beta-Si3N4 (P63/m), Fe on Si's site, charge +1, spin 5/2, about Cs symmetry, nucleus: Si with 4 N at 1.72 to 1.74 Å, 3.03 Å from the atom with the most spin, mean of 4 alike by HSE (remark: a state with opposed spins is lower; not HSE06's ground state; the isotropic part lacks core polarization) -> principal ²⁹Si hyperfine value (smallest in size) -2.27 MHz, principal ²⁹Si hyperfine value (middle in size) -2.54 MHz, principal ²⁹Si hyperfine value (largest in size) -4.22 MHz
4H-SiC (P63mc), Co on Si's site, 4H polytype, charge 0, spin 1/2, on the hexagonal site of Si, about Cs symmetry, nucleus: Si with 4 C at 1.88 to 1.90 Å, 3.06 Å from the atom with the most spin, mean of 4 alike by HSE (remark: may be spin-contaminated; the isotropic part lacks core polarization) -> principal ²⁹Si hyperfine value (smallest in size) -10.4 MHz, principal ²⁹Si hyperfine value (middle in size) -11.7 MHz, principal ²⁹Si hyperfine value (largest in size) -13.5 MHz
diamond cubic silicon (#227), pair made of a vacancy and a vacancy (V_Si–V_Si), charge -1, spin 1/2, about Cs symmetry, nucleus: Si with 3 Si at 2.34 to 2.35 Å, with the most spin by HSE (remark: the ground state is unsure; may not be the lowest state of this charge; may be spin-contaminated; not the lowest state that a search found; the isotropic part lacks core polarization) -> principal ²⁹Si hyperfine value (smallest in size) -308 MHz, principal ²⁹Si hyperfine value (middle in size) -309 MHz, principal ²⁹Si hyperfine value (largest in size) -442 MHz
α-quartz silicon dioxide (#154), pair made of a boron atom occupying a silicon lattice site and an arsenic atom occupying a silicon lattice site (B_Si–As_Si), charge -1, spin 1/2, about C1 symmetry, nucleus: Si with 4 O at 1.60 to 1.63 Å, 3.19 Å from the atom with the most spin by HSE (remark: this charge is never the stable one; the isotropic part lacks core polarization) -> principal ²⁹Si hyperfine value (smallest in size) -3.01 MHz, principal ²⁹Si hyperfine value (middle in size) -3.33 MHz, principal ²⁹Si hyperfine value (largest in size) -10.2 MHz